| compound | space group | theory | remark | result |
|---|---|---|---|---|
| Cd2S3Zn | P3m1, #156 | HSE06 | - | calculated min. direct gap 2.330 eV |
| CrN4TiV2 | Cmmm, #65 | optB88-vdW | doubtful | net magnetic moment μ 0.0 Bohr magnetons per atom |